{"formula": "germanium-III", "case": "-0.5% (001) biaxial strain", "xc": "HSE06", "electron effective mass [electron masses]": 0.11, "expt.": "unstrained Ge (Fd-3m): electron mass 0.08 m_e (smallest effective mass)"}
{"formula": "Al2Cr3NbC2", "sg": "P3m1", "xc": "PBEsol", "volume [Å³ per atom]": 12}